Crystal & Space group & Case & Theory & Remark & Heat of solution at saturation [eV] & Change of volume [Å³ per solute atom] \\
\hline
orthorhombic La$_{3}$Ni$_{3}$Zn & Cmcm, no. 63 & Ga in dilute solid solution & DFT-r2SCAN & it replaces Zn & 0.12 & 0.9 \\
hexagonal Cu$_{3}$Sn & P6$_{3}$/mmc, no. 194 & Mo in dilute solid solution & DFT-r2SCAN & it replaces Cu & 1.41 & 5.8 \\
hexagonal Sc$_{5}$Ge$_{3}$ & P6$_{3}$/mcm, no. 193 & Ga in dilute solid solution & DFT-r2SCAN & it replaces Ge & -0.06 & 2.0 \\
B2 RuAl & Pm-3m & dilute Ni solute & DFT-r2SCAN & it replaces Ru & 0.14 & -2.6 \\